Ni2In3 (space group P-3m1), (0001) surface, 5.3 Å film
functional: PBEsol
mean distance to the nearest neighbour: 2.651 Å
distance between the film's outermost nuclei: 3.731 Å
shortest distance between two atoms: 2.637 Å

AlB2-type VB2 (space group P6/mmm), (11-20) surface, 4.5 Å film
functional: PBE
work function: 5.4 eV
expt.: VB2 (P6/mmm): work function 3.88 eV (probably effective work function, type uncertain, thermionic emission)

CSi5 (space group P-6m2, #187), V_{Si}^{0} (site 4 of 5), 36-atom host supercell
functional: r²SCAN
density of states within about 0.4 eV of the Fermi level: 0.174 states/eV per atom

CuPt-type In0.5Al0.5P
functional: HSE06@PBE
calculated widest gap near the Fermi level: 2.054 eV
calculated gap between filled and empty levels: 2.054 eV
expt.: In0.5Al0.5P (alloy, F-43m): smallest direct gap 2.61 eV (film, 6e+17 carriers per cm³, p-type cladding layer in laser structure, photoreflectance)

SnCaF6 (space group R-3, #148), Sb_{Sn}, 1 of 4 replaced
functional: PBE
net spin moment of the cell: 1 μB
largest spin moment on one atom: 0.314 μB

RuPdGeSi (space group P21)
functional: LDA
calculated band gap: 0.0 eV

Ga3Sn (space group Cm)
functional: PBEsol
density of states within about 0.4 eV of the Fermi level: 0.293 states/eV per atom

ScGe2SbTe5 (space group P3m1)
functional: LDA
calculated widest gap near the Fermi level: 0.296 eV
calculated gap between filled and empty levels: 0.296 eV